{"compound": "MnTe2", "space_group": "Cmcm", "system": "neutral Mn vacancy, 24-atom cell", "method": "HSE03", "total spin magnetic moment of the cell [μB]": 3.71, "largest single-site spin moment (m_max) [μB]": 4.097}
{"compound": "Ga₇N₃Sb₄", "space_group": "R3, no. 146", "method": "PBEsol", "E_form [eV/atom]": 0.0}
{"compound": "CaScZn4", "space_group": "F-43m", "system": "Hg substituting for Zn, 1 in 16", "method": "r2SCAN+D3(BJ)-ATM+SOC", "electronic density of states near the Fermi level (within about 0.4 eV) [states/eV per atom]": 0.480}
{"compound": "MgHfO3", "space_group": "R-3", "method": "mTASK", "remark": "doubtful", "harmonic mean of the directional hole effective masses [m_e]": 1.859}
{"compound": "tricalcium uranate", "space_group": "R3̄, no. 148", "system": "neutral missing U atom (site 1 of 2), 40-site supercell", "method": "PBEsol", "total spin magnetic moment of the cell [μB]": 6, "largest single-site spin moment (m_max) [μB]": 0.887}
{"compound": "Sr₃Cr₂O₈", "space_group": "C2, no. 5", "method": "r²SCAN", "E_form [eV/atom]": -2.7}
{"compound": "TaNb₂Mo₃(101)", "space_group": "P4/mmm, no. 123", "system": "12.1 Å thin film", "method": "r²SCAN", "surface formation energy [J/m^2]": 3.2}
{"compound": "Be₂H₃BO₅", "space_group": "P1, no. 1", "system": "neutral missing H atom (site 1 of 3), 33-site supercell", "method": "r2SCAN+D3(BJ)", "average outward displacement of the defect's nearest neighbors [angstrom]": -0.033, "maximum atomic displacement in the host lattice [angstrom]": 0.276}
{"compound": "Sc₂In₂GaN₅(100)", "space_group": "C2/m, no. 12", "system": "13.8 Å thin film", "method": "PBEsol", "computed bandgap [eV]": 0.0}
{"compound": "NbMoB₂", "space_group": "Amm2, no. 38", "system": "Ta-on-Nb substitution, 1-in-7 replacement", "method": "r²SCAN", "lattice parameter a [angstrom]": 3.124, "unit-cell parameter b [angstrom]": 3.225, "c-axis lattice parameter [angstrom]": 8.599, "mean distance between the dopant and its 7 nearest neighbours [angstrom]": 2.399, "ΔV/V (per-atom volumes) [%]": -0.072}
{"compound": "LaCo₄B", "space_group": "P6/mmm, no. 191", "system": "Sr-on-La substitution (20-fold site), 1-in-6 replacement", "method": "r²SCAN", "lattice parameter a [angstrom]": 5.165, "c-axis lattice parameter [angstrom]": 6.738, "mean distance between the dopant and its 20 nearest neighbours [angstrom]": 3.177, "ΔV/V (per-atom volumes) [%]": 0.579}
{"compound": "Ag₉Cu(110)", "space_group": "Pmmm, no. 47", "system": "4.6 Å thin film", "method": "r²SCAN", "avg. NN distance r_NN [angstrom]": 2.785, "extent of the slab's atomic coordinates along the surface normal [angstrom]": 2.369, "minimum distance between any two atoms [angstrom]": 2.481}
{"compound": "CaZnSbH(112̄0)", "space_group": "R3m, no. 160", "system": "8.6 Å thin film", "method": "HSE06", "computed E_g^dir [eV]": 1.858}
{"compound": "Nb₂MoCo(110)", "space_group": "P4/mmm, no. 123", "system": "4.5 Å thin film", "method": "SevenNet-l3i5 (machine-learned potential)", "surface formation energy [J/m^2]": 1.8}
{"compound": "LaAuO₃", "space_group": "P2₁/m, no. 11", "system": "neutral interstitial Cu, 30-atom host supercell, chemical potentials taken from the elemental phases", "method": "r2SCAN+D4", "remark": "doubtful: it includes the strain energy of another functional's geometry", "E_form [eV]": 1.9}
{"compound": "La₃PdSn₃Ge₂", "space_group": "P31m, no. 157", "method": "r2SCAN+D3(BJ)-ATM", "electronic density of states near the Fermi level (within about 0.4 eV) [states/eV per atom]": 0.569}